Simulation summary

## the gas-phase dissociative ionization e⁻ + As(vinyl) → As⁺ + C2H3 + 2 e⁻
CCSD(T)//ωB97X-D3(BJ) results
remark: not checked against measurements; an atom's spin-orbit lowering may be too small
0 K thermochemical threshold energy: 12.53 eV

## MoFCl + O⁺ + 2e⁻ channel in the electron ionization of gas-phase MoOFCl
ωB97M-V//ωB97X-D3(BJ) results
remark: not checked against measurements
0 K thermochemical threshold energy: 20.38 eV

## the gas-phase dissociative ionization e⁻ + 2-C5F8 → CF3CF2CCCF2 + F⁺ + 2 e⁻, parent molecule: octafluoro-2-pentyne
PBE0-D3(BJ)//ωB97X-D3(BJ) results
0 K thermochemical threshold energy: 22.04 eV

## gas-phase dissociative electron attachment e⁻ + ZrCp2Me → ZrCpMe⁻ + Cp
PBE0-D3(BJ)//ωB97X-D3(BJ) results
remark: not checked against measurements; a ground state's spin is unsure
0 K thermochemical threshold energy: 4.05 eV

## SiH + rearranged NSi2H6⁺ + 2e⁻ channel in the electron ionization of gas-phase SiH(NSi2H6)
ωB97M-V//ωB97X-D3(BJ) results
remark: not checked against measurements
0 K thermochemical threshold energy: 10.42 eV

## electron-attachment-induced fragmentation of vapor-phase RuO3F2 into RuO2F2⁻ and neutral O
PBE0-D3(BJ)//ωB97X-D3(BJ) results
remark: not checked against measurements
0 K thermochemical threshold energy: -1.59 eV

## OH⁻ formation via Sb atom loss upon electron attachment to gas-phase Sb(OH)
CCSD(T)//ωB97X-D3(BJ) results
remark: not checked against measurements
0 K thermochemical threshold energy: 1.19 eV

## gas-phase dissociative ionization e⁻ + InMe3(OMe2) → InMe2(OMe2)⁺ + CH3 + 2 e⁻
PBE0-D3(BJ)//ωB97X-D3(BJ) results
remark: not checked against measurements
0 K thermochemical threshold energy: 7.72 eV

## the gas-phase ion-pair formation e⁻ + SeMeCl → SeMe⁺ + Cl⁻ + e⁻
CCSD(T)//ωB97X-D3(BJ) results
remark: not checked against measurements
0 K thermochemical threshold energy: 7.92 eV

## the gas-phase dissociative electron attachment e⁻ + AlHCl → AlCl + H⁻
PBE0-D3(BJ)//ωB97X-D3(BJ) results
remark: not checked against measurements
0 K thermochemical threshold energy: 0.96 eV

## SnOF + F⁺ + 2e⁻ channel in the electron ionization of gas-phase SnOF2
r2SCAN-D4//ωB97X-D3(BJ) results
remark: not checked against measurements
0 K thermochemical threshold energy: 21.25 eV

## dissociative electron ionisation of isolated W(CO)5(NH3) (products: W(CO)5, NH3⁺, 2 e⁻)
B2GP-PLYP-D3(BJ)//ωB97X-D3(BJ) results
remark: not checked against measurements
0 K thermochemical threshold energy: 11.56 eV

## the gas-phase dissociative ionization e⁻ + MoCp(OMe) → MoCp + OCH3⁺ (rearranged) + 2 e⁻
r2SCAN-D4//ωB97X-D3(BJ) results
remark: not checked against measurements
0 K thermochemical threshold energy: 12.14 eV

## the gas-phase dissociative electron attachment e⁻ + Nb(SH)5 → Nb(SH)4⁻ + SH
B2GP-PLYP-D3(BJ)//ωB97X-D3(BJ) results
remark: not checked against measurements; a ground state's spin is unsure
0 K thermochemical threshold energy: 0.52 eV

## electron-impact cracking of SeCl4 gas to SeCl3⁺ + Cl + 2e⁻
PBE0-D3(BJ)//ωB97X-D3(BJ) results
remark: not checked against measurements
0 K thermochemical threshold energy: 10.02 eV

## electron-impact cracking of RuF2Cl gas to RuF2⁺ + Cl + 2e⁻
PBE0-D3(BJ)//ωB97X-D3(BJ) results
remark: not checked against measurements
0 K thermochemical threshold energy: 12.83 eV

## gas-phase ion-pair formation e⁻ + Hguan → (CH3)2CHNHC(N(CH3)2)NC(CH3)2⁺ + H⁻ + e⁻, parent molecule: N,N'-diisopropyl-N'',N''-dimethylguanidine
ωB97M-V//ωB97X-D3(BJ) results
remark: not checked against measurements
0 K thermochemical threshold energy: 7.18 eV

## loss of H⁻ from RuH(PF3) on gas-phase electron attachment to leave neutral Ru(PF3)
ωB97M-V//ωB97X-D3(BJ) results
remark: not checked against measurements
0 K thermochemical threshold energy: 2.05 eV

## gas-phase dissociative electron attachment e⁻ + PdMe → Pd⁻ + CH3
PBE0-D3(BJ)//ωB97X-D3(BJ) results
remark: not checked against measurements
0 K thermochemical threshold energy: 1.33 eV

## gas-phase dissociative ionization e⁻ + Hf(NH2)(NMe2) → Hf(NH2) + NMe2⁺ + 2 e⁻
r2SCAN-D4//ωB97X-D3(BJ) results
remark: not checked against measurements; a ground state's spin is unsure; the ion is taken intact, though it has a lower isomer
0 K thermochemical threshold energy: 12.28 eV

## gas-phase dissociative ionization e⁻ + allyl → CH2CHCH + H⁺ + 2 e⁻, parent molecule: allyl radical
CCSD(T)//ωB97X-D3(BJ) results
remark: not checked against measurements
0 K thermochemical threshold energy: 18.26 eV

## the gas-phase ion-pair formation e⁻ + PCl3 → PCl2⁺ + Cl⁻ + e⁻
r2SCAN-D4//ωB97X-D3(BJ) results
remark: not checked against measurements
0 K thermochemical threshold energy: 8.35 eV

## gas-phase dissociative electron attachment e⁻ + Mo(NtBu)2(NH2)2 → Mo(NtBu)2(NH2) + NH2⁻
r2SCAN-D4//ωB97X-D3(BJ) results
remark: not checked against measurements
0 K thermochemical threshold energy: 3.01 eV

## gas-phase dissociative ionization e⁻ + Ni(dmamp) → Ni + dmamp⁺ (rearranged) + 2 e⁻, dmamp: 1-dimethylamino-2-methyl-2-propoxo
B2GP-PLYP-D3(BJ)//ωB97X-D3(BJ) results
remark: not checked against measurements; the double hybrid and the other functionals disagree; spin-contaminated; an electronic state is unsure
0 K thermochemical threshold energy: 7.31 eV